First-principles data

Formula & Case & Functional & Remark & Result \\
\hline
Ga$_2$O$_3$ in the amorphous phase & Ga atom (bonded to 5 O and 1 H; to 4 O without the defect; 1.80 Å from the defect) at interstitial H (charge -1; as H on metal; nearest metals Ga at 1.7 Å, Ga at 1.8 Å, Ga at 2.6 Å, Ga at 2.9 Å and Ga at 3.2 Å) & HSE06 on r²SCAN geometries & such values missed their lab check; a learned potential made the glass; usually not the lowest form at this charge & gallium-71 quadrupolar coupling C_Q -11.7 MHz \\
non-crystalline In-Ga oxide of metal composition In:Ga = 1:5 & Ga atom (with a share of the trapped electrons; neighbours O at 1.86, 1.95 and 1.97 Å; nearest metal In at 2.62 Å; 1.04 Å from the defect) at an O vacancy (charge 0; the missing O was bonded to 2 In and 2 Ga; nearest metals Ga at 1.0 Å, Ga at 2.2 Å, In at 2.2 Å, In at 2.8 Å and Ga at 3.2 Å) & LAK on r²SCAN geometries & such values missed their lab check; a learned potential made the glass & gallium-71 quadrupolar coupling C_Q -20.0 MHz; quadrupole asymmetry parameter η 0.82 \\
non-crystalline Ga-Zn oxide of metal composition Ga:Zn = 2:1 & Ga atom (bonded to 4 O; 3.17 Å from the defect) at an O vacancy with two H 3.4 and 5.8 Å away (charge +2; as one H on metal and a hydroxyl; the missing O was bonded to 2 Ga and 1 Zn; the metals nearest to the vacant site are Ga at 1.7 Å, Ga at 2.0 Å, Zn at 2.2 Å, Ga at 3.3 Å and Zn at 3.4 Å) & LAK on r²SCAN geometries & such values missed their lab check; a learned potential made the glass; includes a lasting rearrangement of the glass & gallium-71 quadrupolar coupling C_Q -11.5 MHz \\
amorphous indium gallium zinc oxide with an atomic ratio of In:Ga:Zn = 1:4:1 & Ga atom (bonded to 4 O; 2.56 Å from the defect) at an O vacancy (charge +2; the missing O was bonded to 2 Ga and 1 Zn; nearest metals Ga at 2.0 Å, Ga at 2.3 Å, Ga at 2.6 Å, Zn at 2.7 Å and In at 3.4 Å) & LAK on r²SCAN geometries & such values missed their lab check; a learned potential made the glass; includes a lasting rearrangement of the glass & gallium-71 quadrupolar coupling C_Q -21.6 MHz \\
non-crystalline Ga-Zn oxide of metal composition Ga:Zn = 5:1 & Ga atom (bonded to 3 O and 1 H; to 4 O without the defect; 1.73 Å from the defect) at an O vacancy holding two H (charge +2; as one H on metal and a hydroxyl; the missing O was bonded to 3 Ga; nearest metals Ga at 1.8 Å, Ga at 1.8 Å, Ga at 2.5 Å, Ga at 3.3 Å and Ga at 3.4 Å) & LAK on r²SCAN geometries & such values missed their lab check; a learned potential made the glass & gallium-71 quadrupolar coupling C_Q 26.3 MHz \\
amorphous In-Ga oxide (In:Ga = 1:2) & Ga atom (with a share of the trapped electrons; neighbours O at 1.90, 1.91 and 1.95 Å; nearest metal In at 2.69 Å; 1.46 Å from the defect) at an O vacancy holding one H (charge -1; as H on metal; the missing O was bonded to 1 In and 2 Ga; nearest metals Ga at 1.5 Å, In at 1.6 Å, Ga at 2.3 Å, Ga at 3.3 Å and In at 3.4 Å) & LAK on r²SCAN geometries & such values missed their lab check; a learned potential made the glass; metals trap two of the electrons, and in HSE06 such forms are almost never as stable as charge +1 & gallium-71 quadrupolar coupling C_Q -20.4 MHz; quadrupole asymmetry parameter η 0.72 \\
amorphous indium gallium zinc oxide with an atomic ratio of In:Ga:Zn = 2:3:1 & Ga atom (bonded to 4 O; 3.69 Å from the defect) at an O vacancy holding one H (charge -1; as H on metal; the missing O was bonded to 1 In, 2 Ga and 1 Zn; nearest metals Zn at 1.6 Å, Ga at 2.0 Å, Ga at 2.1 Å, In at 2.5 Å and Ga at 2.9 Å) & LAK on r²SCAN geometries & such values missed their lab check; a learned potential made the glass; it may ionize in a larger cell; metals trap two of the electrons, and in HSE06 such forms are almost never as stable as charge +1 & gallium-71 quadrupolar coupling C_Q -17.2 MHz \\